Calculated properties

DD-r2SCAN run on wurtzite AlN (P63mc), Mo on Al's site, in its lowest form at each charge (remark: not checked against measurements) finished: lowest eigenvalue of the elastic dipole tensor in charge state +1, with the Fermi level at the VBM (positive for lattice expansion) = 6.4 eV, middle principal elastic dipole moment at charge +1, Fermi level at VBM (sign convention: positive expands the crystal) = 6.4 eV, largest principal value of the elastic dipole tensor in charge state +1 with the Fermi level at the VBM (positive for lattice expansion) = 8.8 eV
scalar-relativistic PBE0 run on isolated neutral Na–Ti diatomic system, lowest electronic state found, relative to the separate atoms (remark: not checked against measurements) finished: pair interaction energy at an interatomic distance of 0.4 Å = 1070.7 eV, pair interaction energy at an interatomic distance of 0.45 Å = 764.5 eV, pair interaction energy at an interatomic distance of 0.5 Å = 554.5 eV, pair interaction energy at an interatomic distance of 0.6 Å = 311.3 eV, pair interaction energy at an interatomic distance of 0.7 Å = 190.3 eV, pair interaction energy at an interatomic distance of 0.8 Å = 125.3 eV